DFT results

With DFT-r2SCAN, we obtain for CrV2CN2 in I4/mmm (on the lattice of CrNb2CN2) (remark: doubtful) a net magnetic moment μ of 0.9 μB/atom.
With rev-vdW-DF2, we obtain for SbSeI in P63mc a hole effective mass (harmonic mean over directions) of 0.802 m_e, a Voigt–Reuss–Hill shear modulus of 12.21 GPa, a modulus of elasticity (Hill average) of 31.11 GPa, a C11 of 52.61 GPa and a C12 of 21.36 GPa.
With vdW-DF-C09, we obtain for the strontium copper zinc germanide SrCuZnGe2 in I-4m2 a volume of 19 Å3/atom.
Calculations on beta-Sn (+4.5% shear strain between [110] and [001]) with DFT-r2SCAN yield a mean NN distance of 3.032 angstrom, a shortest center-to-vertex distance in the Sn coordination polyhedron of 3.032 angstrom and a maximum distance from Sn to its first-shell neighbors of 3.216 angstrom.
Calculations on intermetallic Y3Cu4Al2 in C2/m with DFT (LDA) yield a calculated electronic band gap of 0.0 eV.
With DFT-HSE06, we obtain for intermetallic Nb2CrMn in Fm-3m a formation energy per atom of 0.5 eV per atom.
With SCAN+rVV10, we obtain for intermetallic TiAuTl2 in P4/mmm a volume of 20 Å3/atom.
With DFT-PBEsol, we obtain for the potassium tantalum bismuth selenide K2TaBiSe6 in R3 (remark: doubtful: the cells may differ in a second way, such as a distortion that only some of them made, so their differences needn't come from the stated change) a density of states within about 0.2 eV of the Fermi energy of 0.602 states/eV per atom.
Calculations on Fe2CoPt3Ni2 in R3m with EAM (force field) (remark: without LO-TO splitting) yield a highest Γ-point phonon frequency of 286 cm-1.
Calculations on C7H6Bi2 in P21 with HSE06+D3 yield a calculated smallest direct gap of 1.867 eV.
With HSE06+D3, we obtain for CH3F2NOS in P-1 a volume of 11 Å3/atom.
With rSCAN, we obtain for TiSi2O6 in C2 a calculated electronic band gap of 4.8 eV.